Computed values

HSE06 gives CuYZn₄ (space group R3m) a formation energy per atom of -0.17 eV atom⁻¹.
r²SCAN+D3(BJ) gives LaLiZn2Al (space group Imm2) a formation energy per atom of -0.25 eV atom⁻¹.
HSE06 gives Sb₃Sc₄Se (space group Pm-3m) a formation energy per atom of -1.29 eV atom⁻¹.
r2SCAN gives As₂CZn (space group R-3m) a formation energy per atom of 0.75 eV atom⁻¹.
HSE06 predicts that Ga₄MgP₄S (space group R3m) (remark: doubtful: it includes the strain energy of another functional's geometry) has a formation energy per atom of -0.69 eV atom⁻¹.
PBEsol predicts that B₄Ca₂Fe₄NO (space group Cmmm) has a formation energy per atom of -0.76 eV atom⁻¹.
PET-OMat-S (machine-learned potential) gives CoNiSn₂ (space group P-3m1) a formation energy per atom of -0.14 eV atom⁻¹.
r²SCAN+D3(BJ)-ATM predicts that O₈Sb₂SnSr (space group C2/m) has a formation energy per atom of -1.79 eV atom⁻¹.
LAK predicts that CuTa₂W₂ (space group I4/mmm) has a formation energy per atom of 0.07 eV atom⁻¹.
r2SCAN gives AlCuSSe (space group Cc) a formation energy per atom of -0.87 eV atom⁻¹.
PBEsol predicts that MgS₄Sc₂ (space group R3m) has a formation energy per atom of -1.67 eV atom⁻¹.
BLYP gives CoPt₄ (space group I4/m) (remark: doubtful: it includes the strain energy of another functional's geometry) a formation energy per atom of 0.02 eV atom⁻¹.
LDA predicts that CuGeNS (space group P6₃mc) has a formation energy per atom of 0.57 eV atom⁻¹.
optPBE-vdW predicts that Ba3Mg2Cu2P4 (space group P-3m1) has a formation energy per atom of -0.93 eV atom⁻¹.
PBEsol gives AgH₂I₄Rb (space group I222) a formation energy per atom of -0.59 eV atom⁻¹.
PET-OMat-S (machine-learned potential) gives Ir7Cu (space group Fm-3m) a formation energy per atom of 0.08 eV atom⁻¹.